At the r2SCAN+rVV10 level, a shorted capacitor of polar (Pca21) Hf0.5Zr0.5O2 (001) between Al(111) electrodes (8 cation planes thick, ordered alloy, fcc Al strained to fit the film, abrupt single-domain model, polarization counted from cubic fluorite, at the interface that the polarization points away from) (remark: not checked against measurements; the electrode is strained by up to 6.9%) shows an areal density of contacts from the film's Hf to the electrode's Al of 7.6 per nm², a shortest length of contacts from the film's Hf to the electrode's Al of 3.45 Å and a mean length of contacts from the film's Hf to the electrode's Al of 3.47 Å.